Computed values

| Crystal | Symmetry | Case | Method | Remark | Result |
|---|---|---|---|---|---|
| MgMnAu2 | P4/mmm | (1 1 0) slab, 6.8 Å thick film | r2SCAN | - | net magnetic moment μ 1.2 μ_B/atom |
| Na2AcYS4 | P2/m | As-on-S substitution (next to 2 Ac, 3 Na and 1 Y), 1 out of 16 | DD-r2SCANH | doubtful: differences from other cells or methods may come from unequal k-meshes, smearings or other settings | largest atomic spin magnetic moment 0.362 μB |
| MnIr5 | P2/m | - | PBEsol | - | calculated energy band gap 0.0 eV |
| Ag3Cu | R-3m | - | r2SCAN | - | formation energy 0.1 eV per atom |
| BiInSe3 | Pnma | (1 0 0) slab, 9.8 Å thick film | HSE03+SOC | doubtful: it includes the strain energy of another functional's geometry | surface energy γ 0.2 J m-2 |
| monoclinic ZrO2 | P21/c | W-on-Zr substitution, 1 out of 8 | HLE16 | doubtful: differences from other cells or methods may come from unequal k-meshes, smearings or other settings | largest atomic spin magnetic moment 1.808 μB |
| Si4GeSn3 | P3m1 | neutral Si vacancy (site 3 of 4), 32-atom cell, from the pure elements | BEEF-vdW | doubtful: it includes the strain energy of another functional's geometry | energy of formation 1.3 eV |
| Fe3Pt4Ni2 | C2/m | - | HSE06 | - | net magnetic moment μ 1.5 μ_B/atom |